Calculated properties

Within PET-OMAD-S (machine-learned potential), ordered Sc$_{0.5}$In$_{0.5}$N (P-3m1) (remark: without LO-TO splitting) is found to have a top optical phonon of 630 cm⁻¹.